Simulation summary

formula	symmetry	theory	remark	energy of mixing from CsHg2TlTe4 and CsHg2TlSe4 in the I222 structure [meV/atom]
CsHg2TlTe2Se2	C2	vdW-DF2	doubtful: it includes the strain energy of another functional's geometry	6.801